1. HfSiO4 (I41/amd), Al on Si's site next to F on O's site, charge +1, spin 1/2, about C1 symmetry, nucleus: Si with 4 O at 1.63 Å, 3.28 Å from the atom with the most spin: DD-PBE0 on HSE06 geometries atomic spin population (Voronoi partitioning) -0.001 electrons